DFT results

orthorhombic Hf2Pd3In in Cmmm by r²SCAN → states at the Fermi level per eV per atom of its element (Hf 5d) 0.64, states at the Fermi level per eV per atom of its element (Pd 4d) 0.16, states at the Fermi level per eV per atom of its element (In 5s) 0.085, states at the Fermi level per eV per atom of its element (In 5p) 0.19
triclinic Ag5Au4Sb in P-1 by r²SCAN → states at the Fermi level per eV per atom of its element (Ag 4d) 0.040, states at the Fermi level per eV per atom of its element (Au 5d) 0.064, states at the Fermi level per eV per atom of its element (Sb 5s) 0.059, states at the Fermi level per eV per atom of its element (Sb 5p) 0.42
CaY2Ge2 in P4/mbm by r²SCAN → states at the Fermi level per eV per atom of its element (Ca 3d) 0.20, states at the Fermi level per eV per atom of its element (Y 4d) 0.45, states at the Fermi level per eV per atom of its element (Ge 4s) 0.008, states at the Fermi level per eV per atom of its element (Ge 4p) 0.11
NbCoNi2 in Amm2 by r²SCAN → states at the Fermi level per eV per atom of its element (Nb 4d) 0.23, states at the Fermi level per eV per atom of its element (Co 3d) 0.26, states at the Fermi level per eV per atom of its element (Ni 3d) 0.20
tetragonal CaMg4Ag5 in P4/mmm by r²SCAN → states at the Fermi level per eV per atom of its element (Ca 3d) 0.63, states at the Fermi level per eV per atom of its element (Ag 4d) 0.029
orthorhombic V6Mo5Co in Immm by r²SCAN → states at the Fermi level per eV per atom of its element (V 3d) 0.53, states at the Fermi level per eV per atom of its element (Mo 4d) 0.45, states at the Fermi level per eV per atom of its element (Co 3d) 0.66
triclinic YbBe2H6 in P-1 by r²SCAN → states at the Fermi level per eV per atom of its element (Yb 5d) 0.003, states at the Fermi level per eV per atom of its element (Yb 4f) 0.43, states at the Fermi level per eV per atom of its element (H 1s) 0.001
Y4Rh3In in P4/mmm by r²SCAN → states at the Fermi level per eV per atom of its element (Y 4d) 0.42, states at the Fermi level per eV per atom of its element (Rh 4d) 0.50, states at the Fermi level per eV per atom of its element (In 5s) 0.038, states at the Fermi level per eV per atom of its element (In 5p) 0.48
W8Mo in I4/mmm by r²SCAN → states at the Fermi level per eV per atom of its element (W 5d) 0.33, states at the Fermi level per eV per atom of its element (Mo 4d) 0.40
hexagonal Hf2Ga in P63/mmc by r²SCAN → states at the Fermi level per eV per atom of its element (Hf 5d) 1.12, states at the Fermi level per eV per atom of its element (Ga 4s) 0.028, states at the Fermi level per eV per atom of its element (Ga 4p) 0.21
Pd8GaSn2 in Immm by r²SCAN → states at the Fermi level per eV per atom of its element (Pd 4d) 0.20, states at the Fermi level per eV per atom of its element (Ga 4s) 0.071, states at the Fermi level per eV per atom of its element (Ga 4p) 0.31, states at the Fermi level per eV per atom of its element (Sn 5s) 0.072, states at the Fermi level per eV per atom of its element (Sn 5p) 0.33
orthorhombic Ni2PdSb in Pmmn by r²SCAN → states at the Fermi level per eV per atom of its element (Ni 3d) 0.77, states at the Fermi level per eV per atom of its element (Pd 4d) 0.33, states at the Fermi level per eV per atom of its element (Sb 5s) 0.078, states at the Fermi level per eV per atom of its element (Sb 5p) 0.37
monoclinic Co3Ir2Pt2 in C2/m by r²SCAN → states at the Fermi level per eV per atom of its element (Co 3d) 1.00, states at the Fermi level per eV per atom of its element (Ir 5d) 0.89, states at the Fermi level per eV per atom of its element (Pt 5d) 0.42
tetragonal Zr5Fe2Au in I4/mcm by r²SCAN → states at the Fermi level per eV per atom of its element (Zr 4d) 0.83, states at the Fermi level per eV per atom of its element (Fe 3d) 0.70, states at the Fermi level per eV per atom of its element (Au 5d) 0.087
monoclinic NpAsSe in P21/m by r²SCAN → states at the Fermi level per eV per atom of its element (Np 6d) 0.018, states at the Fermi level per eV per atom of its element (Np 5f) 0.10, states at the Fermi level per eV per atom of its element (As 4s) 0.004, states at the Fermi level per eV per atom of its element (As 4p) 0.021, states at the Fermi level per eV per atom of its element (Se 4p) 0.023
Sc2Cr2Ge2C in C2/m by r²SCAN → states at the Fermi level per eV per atom of its element (Sc 3d) 0.46, states at the Fermi level per eV per atom of its element (Cr 3d) 0.64, states at the Fermi level per eV per atom of its element (Ge 4s) 0.015, states at the Fermi level per eV per atom of its element (Ge 4p) 0.11, states at the Fermi level per eV per atom of its element (C 2p) 0.069
orthorhombic Y2ScRhPd2Sn3 in Amm2 by r²SCAN → states at the Fermi level per eV per atom of its element (Y 4d) 0.52, states at the Fermi level per eV per atom of its element (Sc 3d) 0.62, states at the Fermi level per eV per atom of its element (Rh 4d) 0.19, states at the Fermi level per eV per atom of its element (Pd 4d) 0.11, states at the Fermi level per eV per atom of its element (Sn 5s) 0.012, states at the Fermi level per eV per atom of its element (Sn 5p) 0.24
Zr3GaAl3 in C2/m by r²SCAN → states at the Fermi level per eV per atom of its element (Zr 4d) 0.81, states at the Fermi level per eV per atom of its element (Ga 4s) 0.010, states at the Fermi level per eV per atom of its element (Ga 4p) 0.11, states at the Fermi level per eV per atom of its element (Al 3p) 0.14
monoclinic TaW in C2/m by r²SCAN → states at the Fermi level per eV per atom of its element (Ta 5d) 0.61, states at the Fermi level per eV per atom of its element (W 5d) 0.44
rhombohedral CaPd4AlSn2 in R-3m by r²SCAN → states at the Fermi level per eV per atom of its element (Ca 3d) 0.34, states at the Fermi level per eV per atom of its element (Pd 4d) 0.23, states at the Fermi level per eV per atom of its element (Al 3p) 0.20, states at the Fermi level per eV per atom of its element (Sn 5s) 0.074, states at the Fermi level per eV per atom of its element (Sn 5p) 0.50
cubic MgHfCo4 in F-43m by r²SCAN → states at the Fermi level per eV per atom of its element (Hf 5d) 0.56, states at the Fermi level per eV per atom of its element (Co 3d) 1.48
triclinic Ni4RhCu7 in P-1 by r²SCAN → states at the Fermi level per eV per atom of its element (Ni 3d) 1.25, states at the Fermi level per eV per atom of its element (Rh 4d) 1.03, states at the Fermi level per eV per atom of its element (Cu 3d) 0.17
monoclinic Mg2HfTaN4 in P2/m by r²SCAN → states at the Fermi level per eV per atom of its element (Hf 5d) 0.29, states at the Fermi level per eV per atom of its element (Ta 5d) 0.78, states at the Fermi level per eV per atom of its element (N 2p) 0.10
SmRu2Ge2 in I4/mmm by r²SCAN → states at the Fermi level per eV per atom of its element (Sm 5d) 0.52, states at the Fermi level per eV per atom of its element (Ru 4d) 0.54, states at the Fermi level per eV per atom of its element (Ge 4s) 0.027, states at the Fermi level per eV per atom of its element (Ge 4p) 0.16